rhombohedral samarium molybdenum oxide (Sm<sub>7</sub>Mo<sub>7</sub>O<sub>30</sub>) [R-3, #148] by r²SCAN+U, quasi-harmonic to first order → average linear thermal expansion coefficient at room temperature (r2SCAN+U) 7.3 10⁻⁶/K, average linear CTE (300–1000 K, r2SCAN+U) 8.3 10⁻⁶/K, r2SCAN+U Grüneisen parameter γ at room temperature 1.21, isochoric thermal pressure coefficient γ<sub>V</sub> at room temperature from r2SCAN with a Hubbard U correction 3.06 MPa/K
tetragonal manganese titanium oxide (Mn<sub>2</sub>TiO<sub>6</sub>) [P4<sub>2</sub>/mnm, #136] by r²SCAN+U, quasi-harmonic to first order → average linear thermal expansion coefficient at room temperature (r2SCAN+U) 5.1 10⁻⁶/K, average linear CTE (300–1000 K, r2SCAN+U) 6.7 10⁻⁶/K, r2SCAN+U Grüneisen parameter γ at room temperature 1.16, isochoric thermal pressure coefficient γ<sub>V</sub> at room temperature from r2SCAN with a Hubbard U correction 3.53 MPa/K